Q: What does G0W0@r²SCAN + r²SCAN relaxation energies give for Re on Zr's site in HfZrO4 (space group P-1) (an ordered alloy) (remark: spin-orbit coupling matters here, and is left out; less sure for a partly filled d or f shell; the host's gap may be too narrow; not converged with the cell's size; not checked against measurements)?
A: The trap level Et − Ev (2+/3+) is 1.32 eV.

Task: estimate the HSE06 result for the magnesium–vacancy complex (MgAl–VO) in rhombohedral AlLaO3 (in its lowest form at each charge) (remark: not checked against measurements).
Answer: trap level Et − Ev (-/0) 4.13 eV

Q: What does DD-RSH-CAM give for a phosphorus dopant on an aluminum site (PAl) in AlAs8Ga7 (space group F-43m) (an ordered alloy) (remark: spin-orbit coupling matters here, and is left out; a charge may not be stable)?
A: The trap level Et − Ev (-/0) is 1.62 eV and the trap depth Ec − Et (-/0) is 0.09 eV.

Q: What does dielectric-dependent range-separated hybrid r²SCAN give for Al atom adsorbed on the surface of a freestanding 1T-SnS2 monolayer (remark: the adatom has sunk in, nearly as a split interstitial; such values missed their lab check)?
A: The trap level Et − Ev (+/2+) is 0.72 eV, the trap depth Ec − Et (+/2+) is 2.87 eV and the (+2/+1) charge transition level relative to the vacuum level is -7.31 eV.

Task: estimate the G0W0@r²SCAN + r²SCAN relaxation energies result for a silver interstitial defect (Ag_i) in hafnon (HfO4Si) (remark: a lower state may be missing; less sure for a partly filled d or f shell; the carriers may be the host's own; the host's gap may be too narrow; not converged with the cell's size; not checked against measurements).
Answer: trap level Et − Ev (+/2+) 1.41 eV and trap level Et − Ev (-/+) 5.81 eV

Task: estimate the G0W0@r²SCAN + r²SCAN relaxation energies result for a palladium interstitial defect (Pd_i) in wurtzite BeO (remark: a lower state may be missing; less sure for a partly filled d or f shell; the host's gap may be too narrow; not converged with the cell's size; not checked against measurements).
Answer: trap level Et − Ev (0/+) 4.92 eV and trap level Et − Ev (2-/0) 8.33 eV

Task: estimate the DD-r²SCAN result for the gallium–nitrogen complex (GaMg–NO) in periclase (MgO) (in its lowest form at each charge) (remark: the pair may not be bound; not checked against measurements).
Answer: trap level Et − Ev (+/2+) 1.37 eV, pressure coefficient of ε(+2/+1) − EV -21 meV/GPa and d(EC − ET)/dp, +2/+1 level 86 meV/GPa

Task: estimate the HSE06 result for a phosphorus dopant on an oxygen site (PO) in monoclinic O2Zr (space group P21/c) (on the 4e site with 3 Zr + 1 O neighbours at a mean 2.21 Å) (remark: an unsure finite-size correction; the host's gap may be too narrow; not checked against measurements).
Answer: trap level Et − Ev (5+/7+) 2.34 eV and trap depth Ec − Et (5+/7+) 2.94 eV